DFT results

Sr3Ge2N2 (P2_1/m, #11); r2SCAN + SOC (remark: The undoped crystal's own electrons and holes change the coefficient by 10 μV/K or more up to 10²¹ per cm³ at 300 K, up to 10²¹ at 600 K and up to 10²¹ at 900 K, and the second set's often at heavier doping and lower temperature too. Those values, of which some even have their sign reversed, hang on the overlap, and on giving electrons and holes the same relaxation time. r2SCAN can close a real gap. HSE06 gives these bands no gap); intrinsic carrier concentration at room temperature 3.7e+21 cm⁻³; intrinsic carrier concentration at 600 K 3.6e+21 cm⁻³; intrinsic carrier concentration at 900 K 3.6e+21 cm⁻³
Ru3Al2Si3 (P-1, #2), free holes; r2SCAN + SOC (remark: The undoped crystal's own electrons and holes change the coefficient by 10 μV/K or more up to 10¹⁸ per cm³ at 300 K, up to 10¹⁹ at 600 K and up to 10²⁰ at 900 K, and the second set's often at heavier doping and lower temperature too. Those values hang on the gap, and on giving electrons and holes the same relaxation time. HSE06 gives these bands a gap of 0.60 eV); Seebeck coefficient at room temperature and a carrier concentration of 1e+18 cm⁻³ 294 μV/K; Seebeck coefficient at room temperature and a carrier concentration of 1e+19 cm⁻³ 143 μV/K; Seebeck coefficient at room temperature and a carrier concentration of 1e+20 cm⁻³ 78 μV/K; Seebeck coefficient at room temperature and a carrier concentration of 1e+21 cm⁻³ 30 μV/K